DFT results

Calculations on a T-phase (P42/nmc) Hf0.5Zr0.5O2 (112) film with 8 layers of metal ions and vacuum on both sides (indices based on a 3.6 × 3.6 × 5.2 Å unit cell, layered Hf/Zr ordering, 1 adsorbed H2O per face, 37 Å² surface cell) with r²SCAN+rVV10 (remark: not checked against measurements; it may have no barrier to the lower form; sensitive to the arrangement of H; only metastable) yield an interlayer relaxation between cation layers 7 and 8 relative to the bulk (numbered from the surface with the higher vacuum level) of -7.8 %.
With r²SCAN+rVV10, we obtain for a freestanding HfO2 membrane with (011) faces and 8 cation layers, derived from the polar oIII polymorph (Pca2_1) (polarization along c, per 37 Å² cell: 2 H2O on each side, 1 H⁺ removed from the positive side and added to the negative side) (remark: not checked against measurements) a cation layer 7–8 spacing change vs. bulk (layer 1 at the positive polar face) of -4.5 %.
With r²SCAN+rVV10, we obtain for a T-phase (P42/nmc) ZrO2 (112) film with 8 layers of metal ions and vacuum on both sides (indexed with a = 3.6 Å, b = 3.6 Å, c = 5.2 Å, (1×2) surface cell, unpassivated) (remark: this method missed its lab check; it may have no barrier to the lower form; only metastable) an interlayer relaxation between cation layers 7 and 8 relative to the bulk (numbered from the surface with the higher vacuum level) of -20.2 %.